Calculated properties

dissociation of adsorbed MoCl5 into adsorbed MoCl4 and Cl on Mo(321) by optB88-vdW//rev-vdW-DF2 (remark: this method puts whole depositions too far uphill) => surface reaction energy ΔE, each adsorbate in its own cell -1.25 eV
H2O2 bound to hydroxylated monoclinic ZrO2(-111), areal density of bridging OH 4.5/nm², coverage 0.75 per nm², intact by RPBE-D3//r²SCAN+rVV10 (remark: not checked against measurements; at best metastable, as a reacted form is lower in r2SCAN+rVV10; a bond of the surface opens) => adsorption energy (negative if bound) -1.14 eV
dissociation step CH2CCC(ad) → CH2C(ad) + C2(ad) on Ni/Si-terminated NiSi(111) precovered with 13.0 × 10¹⁴ Si atoms/cm², 1.16 nm² cell by harmonic transition-state theory on r²SCAN+rVV10//rev-vdW-DF2 (remark: the same calculation in rev-vdW-DF2 missed its lab check on clean surfaces' barriers; the surface itself rearranges) => log10(kf/s⁻¹) at 200 °C -1.4, log10(kf/s⁻¹) at 300 °C 1.3, log10(kf/s⁻¹) at 400 °C 3.3, log10 of the reverse rate constant in s⁻¹ at 300 °C, per site at unit coverages 3.1
self-supporting (112)-cut sheet of tetragonal anatase (I41/amd) TiO2 made up of 6 layers of cations, with 3 HF taken up on each face per 29 Å² cell by r²SCAN+rVV10 (remark: not checked against measurements) => avg. M–OH bond length (surface OH, bound to 2 cations) 1.94 Å, average Bader charge on surface OH groups coordinated to 2 metal atoms -0.55 e, average QTAIM charge of surface H2O without cation coordination 0.08 e
2H-WS2 (space group P63/mmc), interstitial As by r²SCAN+rVV10 with HSE06 band edges (remark: a lower state may be missing) => maximum stable charge state, q_max 2 e, lowest thermodynamically stable charge state -1 e
gas-phase reaction BBr3 + H2S → BBr2(SH) + HBr by PBE0-D3(BJ) (remark: not checked against measurements) => enthalpy change of the reaction at 298 K -8.8 kJ/mol, ΔrS(298 K, 1 bar) 2 J/(mol K)
oxygen vacancy containing two hydrogen atoms, low-density amorphous InGaZnO4, 5.24 g/cc, mean over sites, Fermi level at the conduction band minimum, against ½O2 and ½H2 by DD-PBE0 (remark: a learned potential made the glass; not checked against measurements) => formation energy of the defect in the +2 charge state 4.18 eV, formation energy of the defect in the 0 charge state 3.85 eV
Si(100) (2×1) reconstructed surface with every dimer atom capped by one Cl, PCl3 adsorbed, 1.18 nm² cell, gas at 10 Pa by transition-state theory on rev-vdW-DF2//r²SCAN+rVV10 (remark: not checked against measurements) => base-10 logarithm of the equilibrium fractional coverage of the intact adsorbate at 250 °C, without reactions -10.0